| Compound | Space group | System | Functional | Remark | Result |
|---|---|---|---|---|---|
| reactant complex (RC) of the oxidative addition RhCl(CO)(g) + PH3(g) → RhH(PH2)Cl(CO)(g) | - | triplet state | ωB97M-V//ωB97X-D3(BJ) | not checked against measurements | enthalpy minus the summed enthalpies of the isolated reactants, all at 298 K -83.5 kJ mol⁻¹ |
| alpha-quartz silica | - | Mg substitutional on Si complexed with a K interstitial defect, charge 0, spin 1/2, about C1 symmetry, nucleus: Mg with 4 O at 1.82 to 2.03 Å, part of the defect, 1.88 Å from the atom with the most spin | DD-PBE0 on HSE06 geometries | HSE06, which gave the structure, may spread the hole too far | e²qQ/h for ²⁵Mg 20.7 MHz; Voronoi atomic spin population ρ -0.009 electrons |
| amorphous In-Ga-Zn oxide (In:Ga:Zn = 1:2:1) | - | O atom (bonded to 2 Ga and 1 Zn; 3.24 Å from the defect) at an O vacancy holding one H (charge -1; as H on metal; the missing O was bonded to 2 Ga and 1 Zn; nearest metals Ga at 1.4 Å, Ga at 2.1 Å, Zn at 2.6 Å, Ga at 2.9 Å and Ga at 3.1 Å) | LAK on r²SCAN geometries | such values missed their lab check; a learned potential made the glass; it may ionize in a larger cell; metals trap two of the electrons, and in HSE06 such forms are almost never as stable as charge +1 | NQCC C_Q for ¹⁷O 5.04 MHz |
| palladium silicide | P-62m | Cl_i migration, Cl displacing Pd from its site, fast direction (near-isotropic), Cl2 at 1 bar, dilute, no compound formed | r²SCAN+rVV10 + harmonic transition-state theory on rescaled r²SCAN geometries and vibrations | not checked against measurements; the whole cell distorts at a saddle, so it may depend much on the cell's size; the small cell strains the saddle, raising its energy; the barrier within one plane is at rougher settings; one hop wasn't confirmed by a DFT saddle, so a barrier may be higher; a lower path may have been missed | base-10 logarithm of the permeability in atoms per meter per second at 100 °C -41.5; base-10 logarithm of the permeability in atoms per meter per second at 400 °C -15.0; base-10 logarithm of the permeability in atoms per meter per second at 800 °C -2.5 |
| layered hexagonal (held flat) GaN with Zn on 12.5% of the cation sites and Sn on 12.5% of the cation sites | - | stress-free, one quasi-random Ga36Zn6Sn6N48 cell | r²SCAN+rVV10 | - | N effective coordination number 3.5; mean bond length of nitrogen atoms 1.963 angstrom |
| tetragonal PbTiO3 | P4mm | Ir on Ti's site | r2SCAN | - | closest iridium–oxygen distance, charge state +2 1.83 angstrom; Δr(Ir) from the lattice site, q = +2 0.35 angstrom; closest iridium–oxygen distance, charge state +1 1.81 angstrom; Δr(Ir) from the lattice site, q = +1 0.33 angstrom; closest iridium–oxygen distance, charge state 0 1.91 angstrom; Δr(Ir) from the lattice site, q = 0 0.33 angstrom |
| clean MgO(100) slab | - | ligand transfer O* + Htfac → O-H* + tfac* (tfac = trifluoroacetylacetonate), which hands tfac to a top Mg atom (originally bonded to 5 O), surface unit cell of 1.41 nm² | r²SCAN+rVV10 | - | zero-point energy contribution to the adsorption energy prior to reaction 0 eV; zero-point correction to ΔEr, infinitely separated reactants to product -0.01 eV |
| amorphous oxide of In and Zn in the atomic ratio 1:2 | - | O atom (bonded to 1 In and 3 Zn at 1.96 to 2.16 Å), pristine, quenched model 4 | r²SCAN with semicore states | such values missed their lab check; a learned potential made the glass | NQCC C_Q for ¹⁷O -1.67 MHz |
| H absorbed interstitially just under the Al-terminated Al3Ti(110) surface | - | H coverage 10.0 atoms/nm² (7 per cell), most weakly bound atom at its most stable subsurface site within 2.15 Å of the surface, the rest staying adsorbed | rev-vdW-DF2 | this method missed its lab check on pure metals | energy relative to the H adatom 0.31 eV |
| tetragonal (P42/nmc) Hf0.5Zr0.5O2 with Lu on 6.25% of the cation sites and compensating vacancies on 1.56% of the O sites | - | clamped to the polar phase's (001) plane at -2% biaxial strain, in its own lowest orientation, one quasi-random Hf15Zr15Lu2O63 cell | PBEsol | the same calculation in r2SCAN+rVV10 missed its lab check | total energy relative to the ferroelectric orthorhombic (Pca2_1) film 13.0 meV per formula unit |
| single Au atom adsorbed on W(100) | - | - | transition-state theory on r²SCAN+rVV10 | this method missed its lab check on barriers; the program warned about an electronic state; the slab's magnetism may be an artefact | adatom hop rate per path along the second-easiest diffusion direction at 25 °C 5500 s⁻¹; adatom hop rate per path along the second-easiest diffusion direction at 100 °C 260000 s⁻¹; adatom hop rate per path along the second-easiest diffusion direction at 250 °C 2.1e+07 s⁻¹; adatom hop rate per path along the second-easiest diffusion direction at 400 °C 2.4e+08 s⁻¹ |
| amorphous oxide of In and Zn in the atomic ratio 2:1 | - | O atom (bonded to 3 In and 1 Zn; 3.02 Å from the defect) at an O vacancy with one H 3.7 Å away (charge -1; as H on metal; the missing O was bonded to 1 In and 2 Zn; the metals nearest to the vacant site are Zn at 1.7 Å, In at 1.8 Å, Zn at 1.8 Å, Zn at 3.0 Å and In at 3.4 Å) | HSE06 on r²SCAN geometries | such values missed their lab check; a learned potential made the glass; it may ionize in a larger cell; metals trap two of the electrons, and in HSE06 such forms are almost never as stable as charge +1 | NQCC C_Q for ¹⁷O 2.70 MHz |
| TiSi2(001) (Strukturbericht C54, clean surface) | - | surface Ti atom (bonded to H and 7 Si, and to Si of the adsorbate; 0.1 Å above the adsorbate-free surface's top heavy atom) beside intact adsorbed SiH3Cl, 0.64 nm⁻² coverage | PBEsol ΔSCF on r²SCAN+rVV10 geometries | its lab check passed, but had no case like this; the thin slab distorts; the surface is metastable, as it has a lower form; at best metastable, as a reacted form is lower | Ti 2p3/2 chemical shift referenced to the substrate's own Ti 2p3/2 line 0.47 eV |
| amorphous oxide of In and Zn in the atomic ratio 5:1 | - | O atom (bonded to 4 In; 2.95 Å from the defect) at interstitial H (charge -1; as a hydroxyl; nearest metals Zn at 2.5 Å, In at 2.6 Å, In at 2.6 Å, In at 2.7 Å and In at 3.1 Å) | HSE06 on r²SCAN geometries | such values missed their lab check; a learned potential made the glass; it may ionize in a larger cell; metals trap two of the electrons, and in HSE06 such forms are almost never as stable as charge +1; includes a lasting rearrangement of the glass | NQCC C_Q for ¹⁷O 3.06 MHz |
| monoclinic gallium oxide | - | Se substitutional on O, O site surrounded by 3 Ga atoms averaging 1.91 Å away, m_tot(q = +1) = 1 μB, m_tot(q = 0) = 0 μB | r²SCAN + one-dimensional multiphonon theory with HSE06 coupling | one charge is never the lowest (negative U); other routes probably dominate; depends on where the coupling is taken; such values missed their lab check badly, and real capture can be far faster | direct multiphonon electron capture cross-section at 300 K, charge state +1 6.6e-20 cm² |
| nickel disilicide | Fm-3m | vacancy-mediated migration of Ru, substitutional on the Ni site, paired with a Ni vacancy, chemical potentials limited by the elemental phases or spontaneous vacancy formation, competing compounds neglected | r2SCAN | this method missed its lab check; an upper bound; diffusion in real samples may be far faster | Ea for diffusion, equilibrium cv, Ni-rich 6.00 eV; Ea for diffusion, equilibrium cv, Si-rich 5.67 eV |
| H absorbed interstitially just under the (100) surface of Mo | - | H coverage of 1.3 atoms/nm², most favorable site 2.15 to 4.3 Å beneath the surface | rev-vdW-DF2 | this method missed its lab check on pure metals | energy relative to the H adatom 1.20 eV |
| adsorbed N2H4 on clean In0.5Ga0.5As(110) | - | associative (non-dissociative) adsorption at 0.69 nm⁻² | RPBE-D3//r²SCAN+rVV10 | the same calculation in r2SCAN+rVV10 missed its lab check; the alloy is an ordered stand-in | adsorption energy (negative if bound) -1.14 eV |
| C on Si's site with added F near the interface of nitrided SiO2 on the polar faces of 4H-SiC | - | 5.8 Å into the 4H-SiC from interface 1 (4H-SiC Si face (0001), SiO2 nitrided) | HSE06 | one site in one model | net spin magnetic moment in charge state -1 0.00 Bohr magnetons |
| OH adsorbed on Al/Ru-terminated RuAl(110) | - | 1.01 nm² surface supercell | optB88-vdW//rev-vdW-DF2 | not checked against measurements; the surface itself rearranges | adlayer formation energy per adsorbate at 13.8/nm², with gaseous H2O and H2 as reference states -0.79 eV; adlayer formation energy per adsorbate at 15.8/nm², with gaseous H2O and H2 as reference states -0.71 eV |
| beta-silicon nitride | - | Al substitutional on Si complexed with a Ti substitutional on Si, charge 0, spin 1/2, about C1 symmetry, nucleus: Si with 4 N at 1.72 to 1.77 Å, 1.77 Å from the atom with the most spin, the lower in isotropic coupling's size of 2 such | r²SCAN on HSE06 geometries | the isotropic part lacks core polarization | isotropic hyperfine constant a(²⁹Si) 22.7 MHz; anisotropic ²⁹Si hyperfine constant b (A∥ = a + 2b) 0.22 MHz |
| near-interface V_O, amorphous Al2O3 on 1L MoS2 | - | molecular O2 reference state, Fermi level at Ev of the MoS2 monolayer, site bonded to 3 Al lying 2.1 Å into amorphous Al2O3 from interface 1 | HSE06+D3(BJ) | one site in one model; a nearby site is lower; a lower state of another sort isn't counted; includes a wider rearrangement of the stack; not converged with the cell's size; an unsure charge correction; a lower structure may be missing; not checked against measurements | defect formation energy in charge state +2 1.66 eV |
| the reaction Ir(cod)* → Ir(cyclo[CCH2CH2CHCHCH2CH2CH])* + H* on Ir(100) | - | cod: 1,5-cyclooctadiene | harmonic transition-state theory on rev-vdW-DF2 | this method missed its lab check on barriers | base-10 logarithm of the forward reaction rate constant in s⁻¹ at 200 °C 8.3; base-10 logarithm of the forward reaction rate constant in s⁻¹ at 300 °C 9.1; base-10 logarithm of the forward reaction rate constant in s⁻¹ at 400 °C 9.6; base-10 logarithm of the per-site reverse rate constant in s⁻¹ at 300 °C and unit coverages 6.1 |
| gas-phase dissociation V(NtBu)Br3⁻ → VBr3⁻ + NtBu | - | - | ωB97M-V//ωB97X-D3(BJ) | not checked against measurements; far from the other functionals; the double hybrid and the other functionals disagree | ΔE of dissociation at 0 K 3.40 eV |